Simulation summary

According to RPBE//rev-vdW-DF2, the reaction Rh(cod)(Cp)* → Rh(cyclo[CCHCHCHCH])(cod)* + H* on Rh(211) precovered with 7.9 O per nm² (1.78 nm² cell, cod: 1,5-cyclooctadiene) (remark: the surface itself rearranges; the layer rearranges into a higher form than its reference, and a lower one may exist) has an E_a,app (from the gas-phase reactant) of 3.32 eV and a ΔE_TS relative to the clean surface (gas-phase reference for both) of 2.66 eV. At the r2SCAN+rVV10//rev-vdW-DF2 level, the reaction NH3* → NH2* + H* on Ru(10-15) precovered with 1.8 (EtCp) per nm² (1.69 nm² cell) (remark: the same calculation in rev-vdW-DF2 missed its lab check on clean surfaces' barriers; any barrier to entering the layer is left out) shows an E_a,app (from the gas-phase reactant) of -0.24 eV.